Computed values

Formula, Case, Functional, Remark, (0/+1) donor level below the conduction band [eV], (−1/0) acceptor level below the conduction band [eV], (0/+1) donor level above the valence band [eV], (−1/0) acceptor level above the valence band [eV]
N on O's site in amorphous InGaZnO4, "at an O site originally bonded to Ga at 1.82 Å, Zn at 2.01 Å, In at 2.11 Å", DD-PBE0, "a learned potential made the glass; not checked against measurements, and a related check on crystals missed; a single hole may be bound too weakly; one site in one model", 1.09, 1.63, 2.21, 1.66